Simulation summary

| compound | space group | case | functional | remark | theoretical band gap [eV] |
|---|---|---|---|---|---|
| Y2CoWO6 | R-3 | spins alternating (10-11) planes | r2SCAN | doubtful: the cells may differ in a second way, such as a distortion that only some of them made, so their differences needn't come from the stated change | 0.15 |
| trigonal Mg2In2Se3Te2 | P-3m1 | constrained to the Mg2In2S3Te2 lattice | HSE06+D3(BJ) | - | 1.71 |
| rhombohedral Ca2Cu3Ga | R-3m | - | HSE06 | - | 0.00 |
| trigonal InMnVF6 | P312 | -3.6% axial strain along [11-20] at fixed cross-section | evGW0@r²SCAN | - | 4.52 |
| monoclinic Cd2Hg3ZnS6 | Cm | at 4 gigapascals | HSE06 | - | 1.39 |
| tetragonal Ti4CrMoCo2 | P4/mmm | - | vdW-DF-C09 | - | 0.00 |
| FeCo3Zn4 | P4/mmm | +3% biaxial strain in the (001) plane | PBEsol+DMFT | - | 0.00 |
| tetragonal Ru3Pt2NiAl2 | P4/mmm | - | LDA | - | 0.00 |
| TaNbV2O6 | R3 | spins alternating (0001) planes | HSE06 | - | 1.05 |
| trigonal Nb2Ti3V4 | P-3m1 | +2% equibiaxial strain in (0001), other strain components zero | r²SCAN+SOC | - | 0.00 |
| tetragonal Fe2Pd9Bi | P4/mmm | - | r2SCAN | - | 0.00 |
| RbLiMoO4 | P31c | +1% biaxial strain in the (0001) plane, other dimensions held | PBEsol | - | 4.52 |